## A15 Ti3Pt, Re(Ti) center, 1/24 substitution
r2SCAN+SOC results
remark: doubtful: it includes the strain energy of another functional's geometry
substitution energy: -0.2 eV

## CaNi4Sb2(001) surface in P4_2/mnm, 9.8 Å slab
HSE results
remark: doubtful: it includes the strain energy of another functional's geometry
surface energy: 1.3 J/m2

## Ni3Sn4 in R-3m, neutral V(Sn) center (10-fold site), 28-atom simulation cell
GGA-PBEsol results
density of states within about 0.4 eV of the Fermi level: 0.456 states/eV per atom

## Hf4Sb2AsP(11-20) surface in P-3m1, 9.5 Å slab
r²SCAN results
surface energy: 1.6 J/m2

## Sb2AsS2 in C2/m, Ga substituting for As, 10% Ga
LDA results
calculated gap between filled and empty levels: 0.170 eV

## Sr2Au6AgZn in C2/m
r2SCAN+D3(BJ) results
density of states within about 0.4 eV of the Fermi level: 0.342 states/eV per atom

## BaAlGeF(101) surface in P4/nmm, 11.6 Å slab
PET-OMat-S (machine-learned potential) results
surface energy: 0.6 J/m2

## In7N2PAs4 in Imm2, Sn substituting for In (site 1 of 7), 7.14% Sn
r2SCAN+D3(BJ) results
remark: doubtful
net spin moment of the cell: 0.467 μB
largest spin moment on one atom: 0.037 μB